Simulation summary

* Th3O2S3 (I4/mmm): r²SCAN+rVV10 density 8.32 g/cm³, energy above competing phases 143 meV/atom, cohesive energy 7.14 eV/atom, states at Fermi level 0.56 per eV per atom